DFT results

When Mn substituting for Ti in TiRh2Sn [I4/mmm] (1 in 8) is calculated with PBEsol, the substitution energy is 1.5 eV.